DFT results

We ran PBEsol ΔSCF on r2SCAN+rVV10 geometries on a surface Ti atom (bonded to 8 Si, and to Cl of the adsorbate; level with the adsorbate-free surface's top heavy atom; one of 2 alike) beside reacted TiCl4 (split into Cl3Ti (on Si and Ti) and Cl (on Ti)) on clean C54-TiSi$_2$(001) (areal coverage of 0.64 per square nanometer) (remark: its lab check passed, but had no case like this; the thin slab distorts; the surface is metastable, as it has a lower form; its calibration, in a metal, may not carry over; other products may be lower) and found that its core-level Ti 2p3/2 binding energy (from the Fermi level, calibrated to one measured line) is 454.02 eV. We ran RPBE ΔSCF on r2SCAN+rVV10 geometries on a surface Ti atom (bonded to 5 N, and to Cl of the adsorbate; 0.1 Å below the adsorbate-free surface's top heavy atom; one of 3 alike) beside intact adsorbed Si(nPr)Cl3 on pristine TiN (100) facet (areal coverage of 0.86 per square nanometer) (remark: its lab check passed, but had no case like this; its calibration, in a metal, may not carry over; at best metastable, as a reacted form is lower; a bond of the surface opens) and found that its core-level Ti 2p3/2 binding energy (from the Fermi level, calibrated to one measured line) is 454.82 eV.